Compound  System  Method  Remark  Result
amorphous oxide with a metal composition of In:Ga:Zn = 1:2:1  O atom (bonded to 2 In and 1 Ga; 2.76 Å from the defect) at an O vacancy (charge 0; the missing O was bonded to 1 In, 1 Ga and 1 Zn; nearest metals Ga at 1.6 Å, Zn at 1.8 Å, In at 2.0 Å, Zn at 3.4 Å and Ga at 3.5 Å)  DFT-r2SCAN  not checked against measurements; a learned potential made the glass; with the core hole its sign may differ  initial-state ΔBE(O 1s) vs. the O mean in the defect-free film -0.46 eV; change in the atom's initial-state O 1s binding energy on introducing the defect -0.07 eV
single Li atom on free-standing ML 1H-WSe2 with a pair of nearest-neighbour vacant Se columns  -  r2SCAN+rVV10  this method missed its lab check  binding energy at the global-minimum site with respect to the free atom, positive if bound 2.62 eV; E_TS − E_free atom for penetration through the sheet -1.35 eV; energy at the most stable site relative to bulk Li -1.00 eV; transition-state energy for passing through the sheet, relative to bulk Li 0.27 eV; energy of the lowest-energy site referenced to the adatom on the pristine sheet -1.42 eV; transition-state energy for passing through the sheet, relative to an adatom on the pristine sheet -0.15 eV